Simulation summary

crystal & symmetry & system & method & remark & result \\
\hline
rocksalt lutetium monosulfide & - & - & r2SCAN with spin–orbit coupling + Boltzmann transport & the same calculation in r2SCAN missed its lab check; the phonons aren't converged & phonon-limited resistivity at 295 K 27.8 μΩ cm; phonon-limited resistivity at 373 K 35.3 μΩ cm \\
O vacancy–F complex in the interface region of Al2O3 on the In-terminated (001) surface of InP & - & 0.1 Å into the amorphous Al2O3 from interface 1, the upper cation-terminated (001) face of InP against Al2O3 & HISS & one site in one model; includes a wider rearrangement of the stack; not checked against measurements & binding energy (positive if bound) relative to a free F atom (charge +1 before and after) 7.15 eV; binding energy (positive if bound) relative to a free F atom (charge 0 before and after) 5.55 eV; binding energy (positive if bound) relative to a free F atom (charge -1 before and after) 5.46 eV; binding energy (positive if bound) relative to a free F atom (Fermi level at mid-gap of InP) 6.70 eV; binding energy (positive if bound) relative to a free F atom (Fermi level at the CBM of InP) 5.84 eV \\
antiparallel MgBr2/GaSe heterobilayer with AbbA BaC stacking (MgBr2 on top) & - & sites lettered from the bottom, anions in capitals, strained to a common lattice & HSE06 on r2SCAN+rVV10 geometries & not checked against measurements & valence band maximum relative to the vacuum above (at 0.21 of the way from Γ to K) -6.180 eV; share of the valence band maximum on layer 1 from the bottom 97 %; share of the valence band maximum on layer 2 from the bottom 3 %; conduction band minimum relative to the vacuum above (at Γ) -3.390 eV; share of the conduction band minimum on layer 1 from the bottom 98 %; share of the conduction band minimum on layer 2 from the bottom 2 % \\
product complex of the gas-phase abstraction WH2Cp2 + O → WHCp2 + OH & - & triplet & PBE0-D3(BJ)//ωB97X-D3(BJ) & not checked against measurements; strong spin-orbit coupling is left out & enthalpy at 298 K relative to the separated reactants -337.2 kJ/mol \\
diamond cubic silicon & Fd-3m, cubic & Pt_Si-Se_Si complex, net spin 1 μB at charge +1 and 2 μB at charge 0 & HISS & the spin is unsure; such values missed their lab check & relaxation energy (charge +1, from the geometry of charge 0) 0.15 eV; Huang Rhys factor (charge +1, from the geometry of charge 0) 6.7; effective phonon energy (charge +1, along the +1/0 configuration coordinate) 22 meV; relaxation energy (charge 0, from the geometry of charge +1) 0.14 eV; Huang Rhys factor (charge 0, from the geometry of charge +1) 6.5; effective phonon energy (charge 0, along the +1/0 configuration coordinate) 21 meV \\
reaction RuO(cymene)* → Ru(cymene)* + O* on Ru(10-15) precovered with 8.9 O per nm² & - & 1.69 nm² cell, cymene: p-cymene & rev-vdW-DF2 & this method puts whole depositions too far uphill; the layer rearranges into a higher form than its reference, and a lower one may exist; the layer rearranges into a lower form than its reference; the layer has a lower arrangement that the search missed; the search may have missed a lower arrangement of the layer & reaction energy (each species adsorbed separately) -0.89 eV \\
α-alumina & - & Zn_Al-Zn_Al complex, charge 0, spin 1, about Ci symmetry, nucleus: Al with 6 O at 1.84 to 2.00 Å, 1.85 Å from the atom with the most spin, mean of 2 alike & r2SCAN on HSE06 geometries & HSE06, which gave the structure, may spread the hole too far & quadrupole coupling eQVzz/h of ²⁷Al 2.66 MHz; net spin on the atom (in its Voronoi cell) -0.004 electrons \\
hydrogenated amorphous SiC with 42 atomic percent hydrogen (simulated as Si40C44H60) & - & reaction Si-Si + HBr → Si-Br + H-Si of one molecule with one Si-Si bond, at one 2.31 Å bond picked as typical, with the attacked Si bonded to 1 H, 2 C and 1 Si, and the leaving Si to 2 C and 2 Si at angles of 103°, 113° and 114° to the bond & PBE0-D3(BJ) on r2SCAN+rVV10 geometries & barely checked against measurements; the glass is a bond-switching model; other bonds change too; probably about 0.2 eV too low, to judge by coupled cluster on molecules; the highest of 2 saddles & transition-state energy (relative to the free gas and the empty glass) 1.66 eV; activation barrier (from the molecule's lowest state beside the bond) 1.45 eV \\
adsorbate-free Cu(111) & - & Cl atom (bonded to Ge, and to Cu of the surface; one of 2 alike) of intact adsorbed GeCl2, coverage 1.14 per nm² & r2SCAN on r2SCAN+rVV10 geometries & at best metastable, as a reacted form is lower & Bader charge of Cl (ground state) -0.56 e; Bader charge of Cl (with the core hole, counting its charge) -0.03 e; adsorbate's gain of Bader electrons with the core hole (which overstates the charge transfer) 0.63 \\
amorphous indium gallium zinc oxide with an atomic ratio of In:Ga:Zn = 1:4:1 & - & O atom (bonded to 3 Ga; 1.77 Å from the defect) at an O vacancy (charge +2; the missing O was bonded to 3 Ga; nearest metals Ga at 2.4 Å, Ga at 2.8 Å, Ga at 2.9 Å, Ga at 3.2 Å and Ga at 3.3 Å) & LAK on r2SCAN geometries & such values missed their lab check; a learned potential made the glass; includes a lasting rearrangement of the glass & quadrupole coupling C_Q of ¹⁷O 3.75 MHz \\
Si0.5Ge0.5(100), with OH on each dimer's Si and H on its Ge, on alternate sides of the row & - & Cl atom (bonded to Si of the surface) of reacted ClF3 (split into Cl (on Si) and 3 × F (on Si)), coverage 0.82 per nm² & r2SCAN ΔSCF on r2SCAN+rVV10 geometries & not checked against measurements; one random arrangement of the alloy; other products may be lower & core-level Cl 2p3/2 binding-energy shift (relative to Cl bonded to 3 F in gaseous ClF3) -8.38 eV; initial-state part of the Cl 2p3/2 shift (relative to Cl bonded to 3 F in gaseous ClF3) -6.22 eV; final-state (screening) part of the Cl 2p3/2 shift (relative to Cl bonded to 3 F in gaseous ClF3) -2.16 eV \\
AlH(CH3)2* → Al(CH3)2* + H* on the Al-terminated RuAl(100) surface with 11.2 CO/nm² preadsorbed & - & 1.07 nm² cell & harmonic transition-state theory on rev-vdW-DF2 & this method missed its lab check on clean surfaces' barriers; an adsorbed state may be short-lived; the surface itself rearranges; the layer rearranges into a higher form than its reference, and a lower one may exist & log10 of the forward rate constant in s⁻¹ (200 °C) -5.2; log10 of the forward rate constant in s⁻¹ (300 °C) -2.6; log10 of the forward rate constant in s⁻¹ (400 °C) -0.7 \\
Ir adatom at a close-packed Nb(110) step & - & - & transition-state theory on RPBE with PBEsol's prefactor & the same calculation in r2SCAN+rVV10 missed its lab check on barriers; the adatom is metastable, as it's lower once it enters or rearranges the surface; the slab's magnetism may be an artefact & rate per path of descending the step by a hop (25 °C) 6.3e-12 s⁻¹; rate per path of descending the step by a hop (100 °C) 3e-07 s⁻¹; rate per path of descending the step by a hop (250 °C) 0.063 s⁻¹; rate per path of descending the step by a hop (400 °C) 56 s⁻¹ \\
freestanding (101)-oriented tetragonal ZrO2 (P42/nmc) thin film with a thickness of 6 cation layers & - & indexed on a 3.6 × 3.6 × 5.2 Å cell, bare, doped with 1 Zn for Zr and 1 O vacancy per 45 Å² cell, dopants in the middle layers & r2SCAN+rVV10 & not checked against measurements; the doped film is only metastable; includes a rearrangement of a face & solution energy (taking up wurtzite ZnO and giving off monoclinic ZrO2) 1.778 eV per Zn; magnitude of the change on doping in the vacuum-level step 0.29 eV \\
α-cristobalite SiO2(101) surface with 4.9 single silanol groups per nm² & - & band of the O-H stretch of weakly hydrogen-bonded OH bonded to Si (the lower in wavenumber of 2 such; one mode per cell) at the reacting site before the step O-H* + Ir(EtCp)(cod) → O-Ir(cod)* + EtCpH (cod = 1,5-cyclooctadiene), 1.6 nm² cell & r2SCAN+rVV10 & such values missed their lab check in r2SCAN+rVV10 & harmonic wavenumber 3697 cm-1; harmonic wavenumber with D in place of H 2693 cm-1 \\
amorphous Ga2O3 & - & O atom (bonded to 3 Ga; 2.83 Å from the defect) at an O vacancy (charge 0; the missing O was bonded to 3 Ga; nearest metals Ga at 1.4 Å, Ga at 1.7 Å, Ga at 2.5 Å, Ga at 3.3 Å and Ga at 3.4 Å) & HSE06 on r2SCAN geometries & such values missed their lab check; a learned potential made the glass & quadrupole coupling C_Q of ¹⁷O 6.82 MHz \\